At the r²SCAN level, a Ga atom (neighbours O at 1.79, 1.85 and 1.87 Å; H at 1.64 Å; nearest metal Zn at 3.01 Å; 1.64 Å from the defect) at an O vacancy holding one H (charge 0; as H on metal; the missing O was bonded to 2 Ga and 1 Zn; nearest metals Ga at 1.7 Å, Ga at 1.9 Å, Zn at 2.3 Å, Zn at 3.0 Å and Zn at 3.3 Å) in amorphous oxide of Ga and Zn in the atomic ratio 1:1 (remark: not checked against measurements; a learned potential made the glass; it may ionize in a larger cell; this method's Ga and In couplings were 30 to 70% too small in two measured radicals; the isotropic part lacks core polarization; this form is never the stable one in HSE06) shows an isotropic ⁶⁹Ga hyperfine coupling of 634 MHz, a principal ⁶⁹Ga hyperfine value (smallest in size) of 603 MHz, a principal ⁶⁹Ga hyperfine value (middle in size) of 604 MHz and a principal ⁶⁹Ga hyperfine value (largest in size) of 694 MHz.